Computed values

PtICl (R$\bar{3}$m, #166), (10$\bar{1}$0)-oriented surface | r2SCAN+rVV10 | surface energy 0.17 J/m²
Pt$_3$Cd (Cmmm, #65), (110)-oriented surface | DFT (r2SCAN) | surface energy 1.36 J/m²
Cu$_2$VO$_3$(AsO$_4$) (Cc, #9), (001)-oriented surface | r2SCAN+U+rVV10 (remark: may be polar) | surface energy 0.83 J/m²
Lu$_8$Y$_7$SbO$_{24}$ (P$\bar{3}$m1, #164), (10$\bar{1}$0)-oriented surface | DFT (r2SCAN) | surface energy 1.12 J/m²
Cu$_7$Au$_5$ (C2/m, #12), (311)-oriented surface | DFT (r2SCAN) | surface energy 1.17 J/m²
Mg$_4$ZrTi$_5$O$_{16}$ (Cm, #8), (11$\bar{2}$)-oriented surface | DFT (r2SCAN) | surface energy 1.16 J/m²
MgHgSi$_2$P$_4$ (I$\bar{4}$, #82), (100)-oriented surface | DFT (r2SCAN) | surface energy 1.01 J/m²
LiGd$_4$Pd$_2$Sb (I4/mcm, #140), (001)-oriented surface | DFT (r2SCAN) | surface energy 0.93 J/m²